First-principles data

r²SCAN+rVV10 predicts that TlRe₂O₈ [P1̄] has a ΔEf of -1.6 eV/atom.
r²SCAN+rVV10 gives Cu2CdGeTeS3 [Cm] a ΔEf of -0.4 eV/atom.